First-principles data

BaAgAsTe3 (No. 11), rubidium on the barium site, substituted fraction x = 1/4
functional: r2SCAN
lattice constant a: 9.106 Å
lattice constant b: 4.405 Å
lattice constant c: 10.11 Å
mean distance from the doped site to its 10 nearest neighbours: 3.736 Å
change in volume per atom: 2.535 %

Y3VO6 (No. 148), chlorine on the oxygen site (site 2 of 2), substituted fraction x = 1/24
functional: r2SCAN
lattice constant a: 9.450 Å
lattice constant c: 10.75 Å
mean distance from the doped site to its 4 nearest neighbours: 2.667 Å
change in volume per atom: 2.058 %

LaMnIn5 (No. 123), cadmium on the indium site (12-fold site), substituted fraction x = 1/20
functional: PBEsol
lattice constant a: 4.682 Å
lattice constant c: 7.597 Å
mean distance from the doped site to its 12 nearest neighbours: 3.290 Å
change in volume per atom: -0.170 %

zeta-Cu10Sn3 (No. 176), gallium on the tin site, substituted fraction x = 1/6
functional: r2SCAN
lattice constant a: 7.204 Å
lattice constant c: 7.830 Å
mean distance from the doped site to its 13 nearest neighbours: 2.696 Å
change in volume per atom: -1.801 %

AgZnVO4, (100) film, roughly 8 angstroms thick
functional: PBEsol
lattice constant a: 5.056 Å
lattice constant b: 8.185 Å
mean distance to the nearest neighbour: 1.800 Å
height between the outermost atoms: 7.279 Å

Sr5Al5Sn (No. 187), lead on the aluminum site (3-fold site), substituted fraction x = 1/20
functional: r2SCAN
lattice constant a: 5.833 Å
lattice constant c: 10.85 Å
mean distance from the doped site to its 3 nearest neighbours: 2.906 Å
change in volume per atom: 0.584 %

YScRhPt (No. 99)
functional: r2SCAN
lattice constant a: 3.345 Å
lattice constant c: 6.727 Å
density: 9.531 g/cm³
mean distance to the nearest neighbour: 2.859 Å
shortest distance between two atoms: 2.813 Å

anti-CdI2-type dititanium oxide, fluorine on the oxygen site, substituted fraction x = 1/9
functional: r2SCAN
lattice constant a: 2.955 Å
lattice constant c: 4.844 Å
mean distance from the doped site to its 6 nearest neighbours: 2.225 Å
change in volume per atom: 0.853 %

ordered MgSe0.2Te0.8 (No. 119)
functional: HSE06
lattice constant a: 4.500 Å
lattice constant c: 31.64 Å
density: 3.684 g/cm³
mean distance to the nearest neighbour: 2.736 Å
mean distance from Se to its 4 nearest neighbours: 2.623 Å

Mg3GaAlN4 (No. 9)
functional: r2SCAN
lattice constant a: 9.996 Å
lattice constant b: 7.230 Å
lattice constant c: 5.500 Å

Nb5Se4 (No. 87), tungsten on the niobium site (12-fold site), substituted fraction x = 1/15
functional: r2SCAN
lattice constant a: 9.931 Å
lattice constant c: 3.444 Å
mean distance from the doped site to its 12 nearest neighbours: 2.857 Å
change in volume per atom: -0.425 %

Pb5ZnS5Te (Cm), Cl substituting for S (site 1 of 5), 1 in 10
functional: r2SCAN
lattice constant a: 24.10 Å
lattice constant b: 4.204 Å
lattice constant c: 6.889 Å
mean distance from the doped site to its 5 nearest neighbours: 3.100 Å
change in volume per atom: 0.238 %